- B₂Be₃C in #62, element: B: r2SCAN-L mean shielding of ¹¹B 158.5 ppm, spread of ¹¹B's shielding between its sites 65.3 ppm